Computed values

r2SCAN meta-GGA run on near-interface oxygen vacancy in a-HfO2/a-SiO2, structural model 2, 5.3 Å into the amorphous SiO2 from interface 1, total charge 0, reaction: Si-Si + a free H atom → Si• + H-Si, or a bridge of H (remark: one path at one site in one model; not checked against measurements) finished: E_initial (ref. neutral site + isolated H atom) = -0.06 eV, energy of the transition state relative to the neutral site alone and a free H atom = 0.02 eV, final-state energy referenced to the neutral site and a free hydrogen atom = -1.82 eV